DFT results

DFT (PBEsol) run on RbScGeCl6 [P312], (11-20) surface, 10.0 Å film finished: electron affinity = 3.51 eV
AM05 run on Au1 In2 Pd2 Zn1 [Cm, no. 8] finished: density of states within about 0.4 eV of the Fermi level = 0.265 states/eV per atom
DFT (r2SCAN) run on Ir3 La1 Pt2 [P6/mmm, no. 191], Au_Pt, substitution level 1/12 finished: lattice constant a = 5.372 Å, lattice constant c = 4.350 Å, mean distance from the doped site to its 6 nearest neighbours = 2.703 Å, change in volume per atom = 0.324 %
DFT (r2SCAN) run on Br3 Fr1 Mn1 [P63/mmc, no. 194], (10-10) facet, thickness t = 13.2 Å (remark: not the ground state) finished: surface energy = 0.11 J/m²
optB88-vdW run on Cu1 Hf1 Zr2 [P4/mmm, no. 123], (110) facet, thickness t = 4.4 Å (remark: doubtful: it includes the strain energy of another functional's geometry) finished: surface energy = 1.69 J/m²
DFT-LDA run on As3 Bi1 S6 [P21/m, no. 11] (remark: doubtful: it includes the strain energy of another functional's geometry) finished: formation energy = -0.25 eV per atom
DFT-LDA run on tetragonal rutile VO2 finished: density of states within about 0.2 eV of the Fermi level = 0.664 states/eV per atom, spin polarisation near the Fermi level = 51.22 %, largest spin moment on one atom = 0.890 μB
DFT (r2SCAN) run on C4 Hf1 Zr4 [I4/m, no. 87], (001) facet, thickness t = 9.3 Å finished: surface energy = 1.74 J/m²
r²SCAN+rVV10 run on Cr1 Ni6 Sb1 [P4/mmm, no. 123] finished: largest spin moment on one atom = 2.665 μB
DFT (r2SCAN) run on 4H-Ge [P63/mmc, no. 194], S_Ge (site 1 of 2), substitution level 1/32 (remark: doubtful) finished: substitution energy = 1.03 eV
r²SCAN+rVV10 run on Ni1 Se1 [P-3m1, no. 164], isolated sheet, 1-layer finished: cleavage energy = 0.38 J/m²
DFT (PBEsol) run on Pt3 Si1 [C2/m, no. 12], Fe_Pt (site 1 of 3), 16.7% Fe-doped finished: lattice constant a = 7.851 Å, lattice constant b = 7.512 Å, lattice constant c = 5.456 Å, mean distance from the doped site to its 2 nearest neighbours = 2.325 Å, change in volume per atom = -4.359 %
DFT (PBEsol) run on K1 Mn1 Te2 [I-4m2, no. 119], (100) facet, thickness t = 8.5 Å finished: calculated band gap = 0.00 eV
hybrid DFT (HSE06) run on La3 Pt2 Rh1 Sn3 [P31m, no. 157], neutral Pt_i, relative to the pure elements, supercell of 27 atoms (remark: doubtful: it includes the strain energy of another functional's geometry) finished: formation energy = 1.53 eV
hybrid DFT (HSE06) run on Ti [C2/m, no. 12], Sc_Ti (site 1 of 2), substitution level 1/36 finished: density of states within about 0.4 eV of the Fermi level = 0.770 states/eV per atom
optPBE-vdW run on Ba1 Ca3 Pd1 [I4mm, no. 107] finished: calculated gap between filled and empty levels = 0.000 eV
DFT (PBEsol) run on Ba1 Mn1 P2 Se8 [P-3, no. 147], (10-10) facet, thickness t = 5.3 Å finished: calculated band gap = 0.00 eV
DFT (PBEsol) run on Cr3 Ga2 Mn1 [Amm2, no. 38] finished: density of states within about 0.4 eV of the Fermi level = 0.779 states/eV per atom, energy of mixing from Mn2Ga and Cr2Ga in the I4/mmm structure = -11.91 meV/atom
rVV10 run on Bi2 Ge2 S1 Te4 [R3m, no. 160], neutral Va_Te (next to 3 Ge), 36 atoms per supercell finished: calculated widest gap near the Fermi level = 0.263 eV, calculated gap between filled and empty levels = 0.068 eV
DFT (PBEsol) run on Pd1 Sn1 Ti6 [Pm-3, no. 200], neutral Sn_Ti, relative to the pure elements, supercell of 32 atoms finished: formation energy = 0.11 eV
DFT (PBEsol) run on Al1 Hf2 Ni2 Sb1 [I-42d, no. 122], (010) facet, thickness t = 10.5 Å finished: surface energy = 2.12 J/m²
optB88-vdW run on 1T-TaS2, Pt_Ta, substitution level 1/9 (remark: doubtful: it includes the strain energy of another functional's geometry) finished: substitution energy = 3.04 eV
r²SCAN+SOC run on Lu1 Sn2 [Cmcm, no. 63], (001) facet, thickness t = 8.5 Å finished: surface energy = 0.92 J/m²
DFT-LDA run on Ca4 Hg1 Mn1 O6 [C2/m, no. 12] finished: largest spin moment on one atom = 4.224 μB
SevenNet-l3i5 (machine-learned potential) run on Cl2 K1 Tl1 [R3m, no. 160], (11-20) facet, thickness t = 10.8 Å finished: surface energy = 0.15 J/m²
DFT-LDA run on ZB InP, Ti_In, substitution level 1/16 finished: net spin moment of the cell = 0.926 μB, largest spin moment on one atom = 0.782 μB
DD-RSH-CAM run on Ag2 C1 O3 [P21/m, no. 11] finished: calculated widest gap near the Fermi level = 3.201 eV, calculated gap between filled and empty levels = 3.201 eV; vs experiment: band gap = 2.5 eV (monoclinic)
DFT (r2SCAN) run on Ti2InN [P63/mmc], Na substituting for In, 1 in 8 finished: density of states within about 0.4 eV of the Fermi level = 0.533 states/eV per atom
DFT (r2SCAN) run on HgZnS2 [Pna21], (010) surface, 15.9 Å film finished: surface energy = 0.33 J/m²
DFT (r2SCAN) run on B2 VRu, (110) facet, thickness t = 6.3 Å finished: density of states within about 0.2 eV of the Fermi level = 0.854 states/eV per atom
DFT (r2SCAN) run on Pd1 Sr2 [I4/mcm, no. 140] finished: volume = 33.7 Å³ per atom
DFT (PBEsol) run on La2Au7Al3 [P2/m], Ga substituting for Al (next to 2 Al and 6 Au), 1 in 6 finished: density of states within about 0.4 eV of the Fermi level = 0.459 states/eV per atom